{"compound": "amorphous InGaZnO4", "system": "O atom (bonded to 1 In, 1 Ga and 2 Zn; 3.23 Å from the defect) at an O vacancy (charge +2; the missing O was bonded to 2 In and 2 Zn; nearest metals Zn at 2.0 Å, In at 2.2 Å, In at 2.5 Å, Zn at 2.6 Å and Ga at 3.1 Å)", "method": "LAK on r²SCAN geometries", "remark": "such values missed their lab check; a learned potential made the glass; includes a lasting rearrangement of the glass", "¹⁷O C_Q [MHz]": 2.33}
{"compound": "amorphous oxide with a metal composition of In:Ga:Zn = 3:1:2", "system": "O atom (bonded to 3 In and 1 Zn; 2.86 Å from the defect) at interstitial H (charge -1; as a hydroxyl; nearest metals Zn at 2.4 Å, Zn at 2.4 Å, In at 2.6 Å, In at 2.7 Å and In at 2.9 Å)", "method": "HSE06 on r²SCAN geometries", "remark": "such values missed their lab check; a learned potential made the glass; the structure isn't a minimum in HSE06; it may ionize in a larger cell; metals trap two of the electrons, and in HSE06 such forms are almost never as stable as charge +1; includes a lasting rearrangement of the glass", "¹⁷O C_Q [MHz]": -1.30}
{"compound": "a-InGaO (In:Ga = 3:1)", "system": "O atom (bonded to 3 In at 2.06 to 2.11 Å) (the lower in coupling of 2 such), defect-free, quenched sample 2", "method": "LAK on r²SCAN geometries", "remark": "such values missed their lab check; a learned potential made the glass", "¹⁷O C_Q [MHz]": 4.64}
{"compound": "amorphous In-Ga-Zn oxide (In:Ga:Zn = 4:2:3)", "system": "O atom (bonded to 3 Zn; to 1 Ga and 3 Zn without the defect; 3.91 Å from the defect) at interstitial H (charge -1; as a hydroxyl; nearest metals Zn at 2.4 Å, Zn at 2.6 Å, Ga at 2.7 Å, In at 2.8 Å and In at 2.8 Å)", "method": "LAK on r²SCAN geometries", "remark": "such values missed their lab check; a learned potential made the glass; metals trap two of the electrons, and in HSE06 such forms are almost never as stable as charge +1", "¹⁷O C_Q [MHz]": 3.88}
{"compound": "a-In2O3", "system": "O atom (bonded to 3 In; 2.73 Å from the defect) at interstitial H (charge -1; as H on metal; nearest metals In at 1.8 Å, In at 2.0 Å, In at 3.1 Å, In at 3.4 Å and In at 3.4 Å)", "method": "DFT (r2SCAN)", "remark": "such values missed their lab check; a learned potential made the glass; usually not the lowest form at this charge; includes a lasting rearrangement of the glass", "¹⁷O C_Q [MHz]": 6.04, "η_Q": 0.52}
{"compound": "amorphous oxide with a metal composition of In:Ga:Zn = 2:1:2", "system": "O atom (bonded to 2 In, 1 Ga and 1 Zn at 1.93 to 2.14 Å), defect-free, quenched sample 1", "method": "HSE06 on r²SCAN geometries", "remark": "such values missed their lab check; a learned potential made the glass", "¹⁷O C_Q [MHz]": -1.95}
{"compound": "amorphous oxide with a metal composition of In:Ga:Zn = 10:1:1", "system": "O atom (bonded to 4 In; 3.44 Å from the defect) at interstitial H (charge +1; as a hydroxyl; nearest metals In at 2.6 Å, In at 2.6 Å, Ga at 2.7 Å, In at 3.1 Å and Zn at 3.2 Å)", "method": "DFT (r2SCAN)", "remark": "such values missed their lab check; a learned potential made the glass", "¹⁷O C_Q [MHz]": 1.59, "η_Q": 0.74}
{"compound": "amorphous oxide with a metal composition of In:Ga:Zn = 2:1:3", "system": "O atom (bonded to 1 In and 3 Zn; 3.55 Å from the defect) at interstitial H (charge -1; as a hydroxyl; nearest metals Ga at 2.4 Å, Zn at 2.5 Å, Zn at 2.5 Å, In at 2.5 Å and Zn at 2.6 Å)", "method": "DFT (r2SCAN)", "remark": "such values missed their lab check; a learned potential made the glass; it may ionize in a larger cell; metals trap two of the electrons, and in HSE06 such forms are almost never as stable as charge +1; includes a lasting rearrangement of the glass", "¹⁷O C_Q [MHz]": -2.46, "η_Q": 0.53}
{"compound": "amorphous In-Ga-Zn oxide (In:Ga:Zn = 4:1:1)", "system": "O atom (bonded to 4 In; 1.81 Å from the defect) at an O vacancy holding one H (charge -1; as H on metal; the missing O was bonded to 4 In; nearest metals Ga at 1.7 Å, In at 1.7 Å, In at 1.8 Å, In at 3.2 Å and Zn at 3.6 Å)", "method": "HSE06 on r²SCAN geometries", "remark": "such values missed their lab check; a learned potential made the glass; it may ionize in a larger cell; metals trap two of the electrons, and in HSE06 such forms are almost never as stable as charge +1", "¹⁷O C_Q [MHz]": -3.22}
{"compound": "amorphous In-Ga-Zn oxide (In:Ga:Zn = 1:3:2)", "system": "O atom (bonded to 2 In, 1 Ga and 1 Zn; to 2 In and 1 Ga without the defect; 3.23 Å from the defect) at interstitial H (charge -1; as a hydroxyl; nearest metals Zn at 2.4 Å, In at 2.7 Å, Ga at 2.7 Å, Zn at 2.7 Å and In at 2.8 Å)", "method": "DFT (r2SCAN)", "remark": "such values missed their lab check; a learned potential made the glass; metals trap two of the electrons, and in HSE06 such forms are almost never as stable as charge +1; includes a lasting rearrangement of the glass", "¹⁷O C_Q [MHz]": 3.57, "η_Q": 0.24}
{"compound": "a-Ga2O3", "system": "O atom (bonded to 3 Ga; 2.55 Å from the defect) at interstitial H (charge -1; as H on metal; nearest metals Ga at 1.5 Å, Ga at 2.9 Å, Ga at 2.9 Å, Ga at 3.0 Å and Ga at 3.3 Å)", "method": "LAK on r²SCAN geometries", "remark": "such values missed their lab check; a learned potential made the glass; usually not the lowest form at this charge", "¹⁷O C_Q [MHz]": 5.18}
{"compound": "amorphous oxide with a metal composition of In:Ga:Zn = 2:2:1", "system": "O atom (bonded to 1 In and 2 Ga; 2.16 Å from the defect) at interstitial H (charge -1; as a hydroxyl; nearest metals Ga at 2.4 Å, In at 2.6 Å, In at 2.7 Å, In at 3.2 Å and In at 3.2 Å)", "method": "LAK on r²SCAN geometries", "remark": "such values missed their lab check; a learned potential made the glass; metals trap two of the electrons, and in HSE06 such forms are almost never as stable as charge +1; includes a lasting rearrangement of the glass", "¹⁷O C_Q [MHz]": 4.07}